DFT results

Task: estimate the r2SCAN + spin-orbit coupling result for CB electrons in bismuth oxyselenide (Bi2O2Se) [I4/mmm] (remark: The undoped crystal's own electrons and holes change the coefficient by 10 μV/K or more up to 10¹⁸ per cm³ at 600 K and up to 10¹⁹ at 900 K, and the second set's often at heavier doping and lower temperature too. Those values hang on the gap, and on giving electrons and holes the same relaxation time. r2SCAN usually makes a gap too narrow. HSE06 gives these bands a gap of 0.82 eV).
Answer: thermoelectric power at 300 K and a carrier density of 1e+18 cm⁻³ -301 uV/K, thermoelectric power at 300 K and a carrier density of 1e+19 cm⁻³ -127 uV/K and thermoelectric power at 300 K and a carrier density of 1e+20 cm⁻³ -51 uV/K

Task: estimate the HSE06 + spin-orbit coupling result for CB electrons in SnGeSi2 [I-42d].
Answer: thermoelectric power at 300 K and a carrier density of 1e+18 cm⁻³ -442 uV/K, thermoelectric power at 300 K and a carrier density of 1e+19 cm⁻³ -255 uV/K, thermoelectric power at 300 K and a carrier density of 1e+20 cm⁻³ -120 uV/K and thermoelectric power at 300 K and a carrier density of 1e+21 cm⁻³ -50 uV/K